First-principles data

Compound, Case, Method, Remark, "Integrated IR absorption intensity per cell, summed over both in-plane polarisations [km/mol]"
"Si(100)-(2×1), with one OH and one H on each dimer, and every OH on the same side of the row", "band of the bend of OH bonded to Si (3 modes per cell) at the reacting site before the step O-H* + HfCl4 → O-HfCl3* + HCl, 1.2 nm² cell", GGA-PBEsol, "not checked against measurements; rough, from few k-points", 370